First-principles data

optB88-vdW gives Sr$_8$Pt$_3$Au$_5$As$_8$ (Amm2, orthorhombic) (remark: doubtful) a density of states within about 0.4 eV of the Fermi level of 0.238 states/eV per atom.

DFT (PBE) predicts that Cd substituting for Al (next to 11 Al and 4 Cu) in AuCuAl4 (Cmme) (12.5% Cd) has a density of states within about 0.4 eV of the Fermi level of 0.391 states/eV per atom.

DFT (LDA) predicts that MgAl7 (R-3m) has a density of states within about 0.4 eV of the Fermi level of 0.369 states/eV per atom.

DFT (PBE) predicts that an iron atom occupying a cobalt lattice site (Fe$_{\mathrm{Co}}$) (site 1 of 2) in Co$_3$NiSi$_8$ (Pmmm, orthorhombic) (on 1 of 6 sublattice sites) has a density of states within about 0.4 eV of the Fermi level of 0.326 states/eV per atom.

rSCAN gives a molybdenum atom occupying a tungsten lattice site (Mo$_{\mathrm{W}}$) in NbWCN (Pmma, orthorhombic) (with 12.5% molybdenum) a density of states within about 0.4 eV of the Fermi level of 0.227 states/eV per atom.

DFT (PBEsol) gives a chromium atom occupying a molybdenum lattice site (Cr$_{\mathrm{Mo}}$) in ordered W$_{0.5}$Mo$_{0.5}$Si$_2$ (Fddd, orthorhombic) (on 1 of 4 sublattice sites) a density of states within about 0.4 eV of the Fermi level of 0.138 states/eV per atom.

rSCAN gives Nb2CSn MAX phase (P63/mmc) a density of states within about 0.4 eV of the Fermi level of 0.463 states/eV per atom.

r2SCAN+rVV10 predicts that an oxygen atom occupying a nitrogen lattice site (O$_{\mathrm{N}}$) (next to 3 Mo and 3 W) in W$_2$MoN$_3$ (Pmn2$_1$, orthorhombic) (with 16.7% oxygen) has a density of states within about 0.4 eV of the Fermi level of 0.334 states/eV per atom.

DFT (r2SCAN) predicts that Zr substituting for Hf in C14 HfAl2 (P63/mmc) (1 in 12) has a density of states within about 0.4 eV of the Fermi level of 0.320 states/eV per atom.

AM05 predicts that an indium atom occupying a tin lattice site (In$_{\mathrm{Sn}}$) in zinc-blende Sn$_{0.5}$Ge$_{0.5}$ (on 1 of 16 sublattice sites) (remark: doubtful) has a density of states within about 0.4 eV of the Fermi level of 0.123 states/eV per atom.

DFT (r2SCAN) gives Co substituting for Fe in C15 HfFe2 (Fd-3m) (1 in 16) a density of states within about 0.4 eV of the Fermi level of 0.498 states/eV per atom, a spin polarisation near the Fermi level of -7.16 %, a net spin moment of the cell of 28.7 μB and a largest spin moment on one atom of 2.447 μB.

DFT (PBEsol) predicts that a neutral hydrogen interstitial (H$_{\mathrm{i}}$) in niobium monoxide (NbO) (Pm$\bar{3}$m, cubic) (24 atoms/cell) has a density of states within about 0.4 eV of the Fermi level of 0.370 states/eV per atom.

DFT (PBE) predicts that neutral silicon on the tungsten site (Si$_{\mathrm{W}}$) in VWGe$_2$Si$_2$ (Amm2, orthorhombic) (36 atoms/cell) has a density of states within about 0.4 eV of the Fermi level of 0.353 states/eV per atom.

PBE+D3(BJ) gives neutral interstitial molybdenum (Mo$_{\mathrm{i}}$) in TaMo$_3$S$_6$Se$_2$ (Pm, monoclinic) (24 atoms/cell) (remark: doubtful: the cells may differ in a second way, such as a distortion that only some of them made, so their differences needn't come from the stated change) a density of states within about 0.4 eV of the Fermi level of 0.241 states/eV per atom.

DFT (r2SCAN) gives hcp Ag (P63/mmc) (under -0.75% of biaxial strain in the (0001) plane) a density of states within about 0.4 eV of the Fermi level of 0.273 states/eV per atom.

DFT (PBE) predicts that a tantalum atom occupying a vanadium lattice site (Ta$_{\mathrm{V}}$) in cubic Laves phase HfV$_2$ (on 1 of 16 sublattice sites) (remark: doubtful) has a density of states within about 0.4 eV of the Fermi level of 1.792 states/eV per atom.

DFT (PBE) gives As substituting for Se (site 1 of 6) in TiSnPtSe6 (P3m1) (1 in 24) a density of states within about 0.4 eV of the Fermi level of 0.352 states/eV per atom.

DFT (LDA) predicts that neutral silicon on the platinum site (Si$_{\mathrm{Pt}}$) in PtPdSi$_2$ (Pmn2$_1$, orthorhombic) (32-atom supercell, +1.6% in-plane biaxial strain, (001)-oriented in the ordered crystal's frame) has a density of states within about 0.4 eV of the Fermi level of 0.290 states/eV per atom.

DFT (PBEsol) gives neutral platinum on the silicon site (Pt$_{\mathrm{Si}}$) in alpha-diplatinum silicide (24 atoms/cell) a density of states within about 0.4 eV of the Fermi level of 0.392 states/eV per atom.

revPBE gives a nanosheet of Ta$_3$MoS$_8$ a density of states within about 0.4 eV of the Fermi level of 0.515 states/eV per atom.

DFT (r2SCAN) predicts that neutral molybdenum on the tantalum site (Mo$_{\mathrm{Ta}}$) in TaWMo (I4mm, tetragonal) (27 atoms/cell) has a density of states within about 0.4 eV of the Fermi level of 0.379 states/eV per atom.

DFT (PBEsol) gives titanium diantimonide (TiSb$_2$) (I4/mcm, tetragonal) (remark: doubtful: the average over energy may be far from the value at the Fermi level itself, and can even change the other way) a density of states within about 0.4 eV of the Fermi level of 0.438 states/eV per atom.

DFT (PBE) gives the neutral iridium vacancy (V$_{\mathrm{Ir}}$) in WRuIr$_2$O$_8$ (Cmmm, orthorhombic) (24 atoms/cell) a density of states within about 0.4 eV of the Fermi level of 0.388 states/eV per atom.

DFT (PBEsol) predicts that a zinc atom occupying an aluminum lattice site (Zn$_{\mathrm{Al}}$) in TiNbRu$_4$Al$_2$ (R$\bar{3}$m, rhombohedral) (on 1 of 8 sublattice sites) (remark: doubtful) has a density of states within about 0.4 eV of the Fermi level of 0.534 states/eV per atom.

PW91 gives Sn3Mn6YSiGe2 (No. 187) a density of states within about 0.4 eV of the Fermi level of 0.546 states/eV per atom, a spin polarisation near the Fermi level of -6.64 % and a largest spin moment on one atom of 2.139 μB.

r2SCAN+rVV10 predicts that WIr$_3$O$_8$ (Cmmm, orthorhombic) has a density of states within about 0.4 eV of the Fermi level of 0.417 states/eV per atom.

DFT (PBE) gives a selenium atom occupying a nitrogen lattice site (Se$_{\mathrm{N}}$) in HfTaN$_2$ (P$\bar{6}$m2, hexagonal) (on 1 of 18 sublattice sites) a density of states within about 0.4 eV of the Fermi level of 0.328 states/eV per atom.

DFT (PBEsol) predicts that neutral germanium on the cadmium site (Ge$_{\mathrm{Cd}}$) in Cr$_6$CdGe (Pm$\bar{3}$, cubic) (32 atoms/cell) has a density of states within about 0.4 eV of the Fermi level of 0.771 states/eV per atom.

DFT (LDA) predicts that a manganese atom occupying a titanium lattice site (Mn$_{\mathrm{Ti}}$) in ordered Hf$_{0.5}$Ti$_{0.5}$C (P4/mmm, tetragonal) (with 25% manganese) (remark: doubtful: the average over energy may be far from the value at the Fermi level itself, and can even change the other way) has a density of states within about 0.4 eV of the Fermi level of 0.212 states/eV per atom.

DFT (PBE) predicts that Fe substituting for Mo in a sheet of TaMoS4 (25% Fe) (remark: doubtful) has a density of states within about 0.4 eV of the Fermi level of 0.280 states/eV per atom.

DFT (PBEsol) gives NbSiC$_2$ (P3m1, trigonal) a density of states within about 0.4 eV of the Fermi level of 0.355 states/eV per atom.

DFT (PBE) gives rock-salt lanthanum monosulfide (Fm$\bar{3}$m, cubic) a density of states within about 0.4 eV of the Fermi level of 0.467 states/eV per atom.